1. intermetallic CaLa₂Cu₉ in R3̄m, #166: DFT (r2SCAN) interband ε2 (0.5 eV) 136, interband ε2 (0.75 eV) 82, interband ε2 (1 eV) 50, interband ε2 (1.25 eV) 37, interband ε2 (1.5 eV) 28, interband ε2 (2 eV) 16
2. Ta2Te2Se in C2/m: r2SCAN+rVV10 interband ε2 (3 eV) 9.7, interband ε2 (5 eV) 11
3. β′-AgZn in Pm-3m: DFT (r2SCAN) shear modulus 26.2 GPa, Young's modulus 72.8 GPa, Poisson ratio 0.39, density 9.29 g/cm³, hydrostatic bulk modulus 109 GPa, universal anisotropy index 11
4. uranium iron arsenide (UFeAs₂) in P4/nmm, #129: DFT (r2SCAN) band centre from the Fermi level (filled shells, As 4s) -11.33 eV, electrons per atom (filled shells, As 4p) 3.5, band centre from the Fermi level (filled shells, As 4p) -3.60 eV
5. intermetallic HfMnAl in Imma, #74: DFT (r2SCAN) calculated band gap 0.00 eV
6. S2 Sc4 Se1 Si1 in P2/m, #10: DFT (r2SCAN) resistivity times mean free path along worst axis 22.7 ×10⁻¹⁶ Ω m²
7. intermetallic Sc₂HfRh in Cmcm, #63: DFT (r2SCAN) resistivity times mean free path along worst axis 43.6 ×10⁻¹⁶ Ω m²
8. Ti2Pd2Pt5 in C2/m: DFT (r2SCAN) reflectance (450 nm) 64 %, reflectance (550 nm) 61 %, reflectance (633 nm) 59 %, reflectance (650 nm) 58 %
9. K2VBr2Cl4 in I4/m: r2SCAN+U+rVV10 field gradient Vzz (Cl) 10.6 ×10²¹ V/m², field gradient's asymmetry (Cl) 0.02, quadrupole coupling size (Cl) 20.9 MHz, highest NQR line (Cl) 10.4 MHz
10. vanadium cobalt arsenide (VCoAs) in F4̄3m, #216: DFT (r2SCAN) permittivity at 633 nm (ε1) 19, permittivity at 633 nm (ε2) 15
11. B2 C2 Eu1 in I4/mcm, #140: DFT (r2SCAN) volume 11.1 Å³/atom
12. ruthenium germanide (Ru₂Ge) in Pnma, #62: DFT (r2SCAN) shear modulus 98.9 GPa, Young's modulus 263 GPa, Poisson ratio 0.33, density 11.1 g/cm³, hydrostatic bulk modulus 253 GPa, universal anisotropy index 0.16
13. Mg in I4/mmm, #139: DFT (r2SCAN) energy of formation 0.03 eV/atom
14. As2 Fr2 In2 O1 in C2/m, #12: r2SCAN+rVV10 hole mass (along b) 1.2 m_e, hole mass (at 24° from [101]) 1.7 m_e, hole mass (at 3° from [10−1]) 6.1 m_e
15. K2Co3O6 in C2: r2SCAN+U largest spin moment within a sphere 1.08 μB
16. intermetallic Cu₄Au₃Al₂ in P1̄, #2: DFT (r2SCAN) elastic constant (C11) 223 GPa, elastic constant (C12) 140 GPa, elastic constant (C13) 90.0 GPa, elastic constant (C22) 194 GPa, elastic constant (C23) 133 GPa, elastic constant (C33) 222 GPa